With HISS, we obtain for a (110) slab of NbRhAl2 (about 8 Å thick (on the ordered crystal's own axes), with Co for the outermost Al) (remark: doubtful: the result may owe much to the strain of another method's geometry) a workfunction of 3.95 eV. With r2SCAN+SOC, we obtain for the (001) facet of LaRhGe (space group C2/m, no. 12) (15.6 Å film) a workfunction of 2.56 eV. With LDA, we obtain for the (10-10) facet of V3Mo3Sb2 (space group R32, no. 155) (8.1 Å film) a workfunction of 4.42 eV. With r2SCAN, we obtain for the (001) facet of ScIrAl2 (space group Cmcm, no. 63) (7.0 Å film) a workfunction of 4.03 eV. Calculations on the (101) surface of V2Mn3Al (space group P4/mmm) (8.2 Å film) with PBEsol (remark: doubtful) yield a workfunction of 3.86 eV. Calculations on the (110) facet of MgPtAs (space group F-43m, no. 216) (10.7 Å film) with vdW-DF3-opt2 yield a workfunction of 4.53 eV. Calculations on the (10-10) facet of Mo2C (space group P-31m, no. 162) (13.5 Å film) with HSE06 yield a workfunction of 4.47 eV. When Mo2C (phase not stated) is measured, the work function is 4.74 eV. With PBEsol, we obtain for a (10-10) slab of Mg2Ir3Sb (about 8 Å thick (on the ordered crystal's own axes)) a workfunction of 4.23 eV. With r2SCAN, we obtain for the (100) facet of HfGa2 (space group Cmmm, no. 65) (5.9 Å film) a workfunction of 4.14 eV. With TM, we obtain for the (110) facet of VSnS4 (space group Imma, no. 74) (9.8 Å film) a workfunction of 5.67 eV. With rVV10, we obtain for the (101) surface of SrNi2Ge2 (space group I4/mmm) (15.3 Å film) a workfunction of 4.38 eV. With PBEsol, we obtain for the (10-10) facet of LiTl2TiCl6 (space group R-3, no. 148) (8.0 Å film) a workfunction of 4.29 eV. Calculations on the (100) surface of YPd2Zn4 (space group P42/mnm) (7.3 Å film) with HISS yield a workfunction of 4.02 eV. With PBEsol, we obtain for the (100) surface of TiPd2Au4 (space group C2/m) (4.5 Å film) a workfunction of 5.07 eV. With HSE06, we obtain for the (11-20) facet of RuCo2Ni2Al5 (space group Cm, no. 8) (8.1 Å film) a workfunction of 4.84 eV. Calculations on the (100) facet of BaAuIn3 (space group I4mm, no. 107) (4.7 Å film) with HSE06 yield a workfunction of 3.56 eV. With r2SCAN, we obtain for the (100) facet of NiCu2Al (space group I4/mmm, no. 139) (3.5 Å film) a workfunction of 4.46 eV. Calculations on the (101) facet of Rh5AgIn4 (space group P4/mmm, no. 123) (6.2 Å film) with HSE06 yield a workfunction of 3.91 eV. With r2SCAN+SOC, we obtain for the (11-20) facet of Sr2LaRh (space group R3m, no. 160) (10.4 Å film) a workfunction of 2.49 eV. Calculations on a (111) slab of Mg3Ga (about 12 Å thick, with Al for the outermost Ga) with HSE06 yield a workfunction of 3.76 eV. Calculations on the (110) facet of RhCoZnSn (space group F-43m, no. 216) (4.3 Å film) with HSE06 (remark: doubtful) yield a workfunction of 4.42 eV. Calculations on the (10-10) surface of Y3RuAl3Sn2 (space group P-62m) (12.4 Å film) with HSE03 yield a workfunction of 3.25 eV. With r2SCAN+SOC, we obtain for the (100) facet of TaNb2W2Mo (space group Cmmm, no. 65) (9.6 Å film) a workfunction of 3.82 eV. Calculations on a (010) slab of TiIr (about 8 Å thick ({110} on the underlying tetragonal axes), with Pt for the outermost Ir) with HSE06 yield a workfunction of 4.44 eV.